W3V3Ge2 (10-10) (#155), 5.9 Å film by DFT (r2SCAN) => work function 4.24 eV
AgMgBa (001) (#62), 13.5 Å film by r²SCAN+SOC => work function 2.22 eV
GaCuPd, slab cut parallel to the (100) plane, about 8 Å thick by DFT-PBEsol => work function 4.55 eV
NbLi2F6 (10-11) (#162), 12.5 Å film by DFT (r2SCAN) => work function 3.94 eV
Ga3Zr5, slab cut parallel to the (101) plane, about 7 Å thick by DFT (r2SCAN) => work function 3.72 eV
WTaS2Se2, neutral vacant Se site (next to 1 Ta and 2 W) in a sheet, 36-atom cell by DFT (LDA) (remark: doubtful) => work function 5.75 eV
In3Ag3Mg (0001) (#148), 11.1 Å film by DFT (r2SCAN) => work function 4.22 eV
SnTaZr2Se8, 2D slab by MS-B86bl => work function 5.30 eV